First-principles data

When a thin film exposing the (100) face of tungsten monoboride (approximately 10 Å thick, with V on the outermost W sites) is calculated with HSE06, the density of states within about 0.2 eV of the Fermi level is 0.338 states/eV per atom, the spin polarisation near the Fermi level is -3.72 % and the largest spin moment on one atom is 1.382 μB.

We ran PBEsol on the (11-20) facet of In3Ga2As2Sb3 in R3m (6.6 Å thick) and found that its ionization potential is 4.72 eV.

We ran PBEsol on Pd substituting for Mg (site 1 of 2) in beta-MgMoO4 in C2/m (1 in 4) and found that its net spin moment of the cell is 2 μB and its largest spin moment on one atom is 1.204 μB.

We ran HSE06 on a Hg-for-Zn substitution (next to 1 Pd and 9 Zn) in LaPdZn11 in P-1 (1 in every 22 substituted) and found that its density of states within about 0.4 eV of the Fermi level is 0.288 states/eV per atom.

We ran PBEsol on the (010) facet of BeGeN2 in Pna21 (14.8 Å thick) and found that its electron affinity is 3.49 eV.

When Zr2TiPd5 in I4/mmm is calculated with HSE06, the calculated band gap is 0.00 eV.

When an Ir-for-Rh substitution in Rh2ZnGe in P4/mmm (1 in every 16 substituted) is calculated with r2SCAN-L, the density of states within about 0.4 eV of the Fermi level is 0.415 states/eV per atom.

When a vanadium-for-Sn substitution in ZnGa2SnN4 in Pmm2 (1 in every 4 substituted) is calculated with r2SCAN, the calculated widest gap near the Fermi level is 0.230 eV and the calculated gap between filled and empty levels is 0.171 eV.

When the (100) facet of CaAg2GeS4 in I222 (13.5 Å thick) is calculated with PBEsol, the surface energy is 0.21 J/m².

When Y2Nb3C4 in C2/m is calculated with HSE06, the calculated band gap is 0.00 eV.

When a neutral Ag vacancy (11-fold site) in Ag5ZnIn in P4/mmm (28-atom cell, from the pure elements) is calculated with PBEsol, the defect formation energy is 0.66 eV.

When a Sn-for-Sb substitution (site 2 of 2) in B5P2AsSb2 in R3m (1 in every 6 substituted) is calculated with PBEsol, the substitution energy is 0.55 eV.

When HfSi6C7 in Imm2 is calculated with mBJ, the calculated band gap is 1.64 eV.

When the (010) facet of MgNi5 in Cmmm (10.7 Å thick) is calculated with SOGGA, the net moment is 0.41 μB per atom.

We ran mBEEF on the (110) facet of Hg2SeTe in Pmn21 (4.0 Å thick) and found that its ionization potential is 5.87 eV.

When neutral Ga on the Sc site in Sc6Ga2O in Fm-3m (supercell size: 36 atoms, reference: pure elements) is calculated with r2SCAN, the defect formation energy is 0.39 eV.

We ran r2SCAN+D3(BJ) on a neutral C interstitial in HfIn2 in P4/mmm (24-atom cell) and found that its density of states within about 0.4 eV of the Fermi level is 0.553 states/eV per atom.

We ran r2SCAN on PtBrCl2 in C2/c and found that its energy of formation is -0.54 eV per atom.

We ran HSE06 on CaGe4O9 in C2 and found that its energy of formation is -2.00 eV per atom.

When ZrTiCu in P4/nmm is calculated with r2SCAN, the calculated band gap is 0.00 eV.

When K2SrZn2Se4 in C2/m is calculated with r2SCAN, the energy of formation is -1.38 eV per atom.

When D019 WIr3 in P63/mmc is calculated with LDA, the density of states within about 0.4 eV of the Fermi level is 0.577 states/eV per atom.

When a Cd-for-Sb substitution in Ni2SnSb in Pmmn (1 in every 8 substituted) is calculated with r2SCAN+SOC, the density of states within about 0.4 eV of the Fermi level is 0.470 states/eV per atom.

We ran HSE06 on P substituting for O in MgCdZn2O4 in I-4 (1 in 16) (remark: doubtful) and found that its substitution energy is 5.28 eV.

When Ca2Ag4Zn3Al in P-4m2 is calculated with mTASK (remark: doubtful), the density of states within about 0.4 eV of the Fermi level is 0.346 states/eV per atom.

We ran HSE06 on an O-for-N substitution (site 3 of 4) in Sc3InN4 in Cmmm (1 in every 16 substituted) and found that its calculated widest gap near the Fermi level is 1.773 eV and its calculated gap between filled and empty levels is 0.000 eV.

We ran r2SCAN+SOC on TiNbAlN in P-6m2 and found that its volume is 13.6 Å³ per atom.

When a Mo-for-Co substitution in Ta2Co in I4/mcm (1 in every 8 substituted) is calculated with r2SCAN+rVV10, the density of states within about 0.4 eV of the Fermi level is 0.924 states/eV per atom.

When a neutral Cu vacancy defect (14-fold site) in MgTiCu4 in P4/mmm (24-atom simulation cell) is calculated with PBEsol+SOC (remark: doubtful), the net spin moment of the cell is 2.106 μB.

When the (100) facet of Al5P4Sb in I-4 (17.7 Å thick) is calculated with HISS+SOC (remark: doubtful: it includes the strain energy of another functional's geometry), the surface energy is 1.56 J/m².

When a neutral O vacancy (site 4 of 5) in Cs2Se2O5 in P1 (27-atom cell) is calculated with HSE06, the calculated widest gap near the Fermi level is 3.199 eV and the calculated gap between filled and empty levels is 3.199 eV.

When a Cd-for-Sn substitution in Zr4NiSn in P4/mcc (1 in every 4 substituted) is calculated with MACE-MPA-0 (machine-learned potential), the substitution energy is 1.20 eV.